Calculated properties

With PBEsol, we obtain for Cd2Ag3 in Immm (-3% uniaxial strain along [001]) a volume of 17.6 Å³/atom.